We ran PBE+D3(BJ) on trigonal W4S3Se5 (P3m1) (P3m1 ordered phase, 10% dissimilar pairs) and found that its energy relative to the P3m1 ordering with 30% unlike pairs is 3.414 meV atom⁻¹.